DFT-r2SCAN predicts that AlTi$_{36}$N$_{40}$ (aluminum titanium nitride) (P4mm, #99) has a formation energy of -1.81 eV/atom.
DFT-r2SCAN gives Be$_3$VN$_3$ (beryllium vanadium nitride) (P$\bar{6}$m2, #187) a formation energy of -1.21 eV/atom.
DFT-HSE06 predicts that Be$_3$Ag$_4$Li$_2$Ge$_3$S$_{12}$ (Pc, #7) has a volume of 19.5 Å³/atom.
DFT-r2SCAN gives the (100) facet of Rb$_3$BiO$_3$ (rubidium bismuth oxide) (P2$_1$3, #198) a surface energy of 0.32 J/m2.
DFT-r2SCAN predicts that Zr$_7$Sn$_2$N$_6$ (zirconium tin nitride) (P$\bar{3}$m1, #164) has a density of 7.19 g/cm³, a cohesive energy of 6.56 eV/atom and a states at Fermi level of 0.391 per eV per atom.
DFT-HSE06 predicts that Al$_2$Be$_3$Si$_3$As$_8$ (P$\bar{4}$, #81) has a net magnetic moment of 0.00 μB/atom.
r2SCAN+rVV10 gives KGe$_{30}$MoTe$_8$Se$_{24}$ (Cm, #8) (remark: the magnetic order is undecided) a largest atomic moment of 2.07 μB, a magnetisation of 0.02 T and a lead of parallel spins over the best other order of 0.0 meV per magnetic atom.
r2SCAN+rVV10 predicts that Na2Zn7Sn2As8 (P42/nmc) has a bulk modulus of 59 GPa.
r2SCAN+rVV10 predicts that Cu4MgBeSi2Te8 (P-4) has a bulk modulus of 58 GPa.
DFT-r2SCAN predicts that Nd$_2$ReO$_5$ (neodymium rhenium oxide) (I4/m, #87) has a density of 8.00 g/cm³ and an energy above competing phases of -36 meV/atom.
DFT-r2SCAN gives W7ReSi4 (P4mm) a volume of 14.5 Å³/atom.
As measured, Na3VO4 (cubic) has a formation enthalpy of -1841.4 kJ/mol (298 K). DFT-r2SCAN predicts that Na$_3$VO$_4$ (sodium vanadium oxide) (Pmn2$_1$, #31) has a formation energy of -2.34 eV/atom.